First-principles data

- N_O defect in melt-quenched amorphous InGaZnO₄ (quench rate: 3 K/ps), O site originally coordinated by Ga (1.84 Å) and two In (2.06 and 2.12 Å): r2SCAN meta-GGA (remark: a learned potential made the glass; not checked against measurements, and a related check on crystals missed; a single hole may be bound too weakly; one site in one model) effective electron–electron correlation energy U 0.38 eV
- interstitial C near the interface of SiO2 on the polar faces of 4H-SiC, 0.9 Å into the amorphous SiO2 from interface 2, the C face, (000-1), of 4H-SiC against SiO2, bonded to 2 O + 1 Si at charge +1, bonded to 2 O + 2 Si at charge -2: r2SCAN meta-GGA (remark: one site in one model; includes a wider rearrangement of the stack; the defect moves or rebonds away from this site; not converged with the cell's size; its depth differs with its charge; the same calculation in HSE06 missed its lab check) spacing of the (q/q−1) and (q+1/q) charge transition levels, U_eff = ε(q/q−1) − ε(q+1/q), at q = -1 0.53 eV